Hf₂O₁₈PbSi₆Sr (P312) was studied in SevenNet-0 (machine-learned potential), where its bulk modulus K equals 99 GPa.
A sheet of rhombohedral bismuth selenide (R3̄m) (3 layers thick) was studied in rev-vdW-DF2, where its ionization energy equals 5.75 eV.
The (10-10) surface of Sn3SSe2 (P-3m1) (3.6 Å film) was studied in DFT (LDA), where its vacuum work function equals 4.61 eV.
Within DFT-PBE, a neutral Sc vacancy in ScAlN2 (P3m1) (36-atom cell, from the pure elements) is found to have a defect formation enthalpy ΔHf of 9.62 eV.
A neutral fluorine interstitial defect (Fᵢ) in AlInO₃ (P6₃/mmc) (pure-element reservoirs, 30-atom supercell) was studied in SevenNet-l3i5 (machine-learned potential), where its defect formation enthalpy ΔHf equals -0.86 eV.
Within DFT-PBE, the As₂GaIn₂Sb (112̄0) surface (P3m1) (6.6 Å thick layer) is found to have an ionization energy of 4.82 eV.
A bismuth-for-tin substitution (Bi_Sn) in C15b Cu₄MgSn (1 of 4 replaced) was studied in DFT-PBE, where its DOS near EF (about ±0.4 eV) equals 0.204 states/eV per atom.
Within HSE06@PBE, the (11-20) surface of Zn2STe (R3m) (8.1 Å film) is found to have an electron affinity (EA) of 3.25 eV.